Simulation summary

Crystal; Space group; Theory; Energy of mixing from Cu2HgGeS4 and Cu2HgGeTe4 in the Pmn21 structure [meV/atom]
HgCu₂GeTe₂S₂; Pmn2₁; GGA-PBEsol; 33.38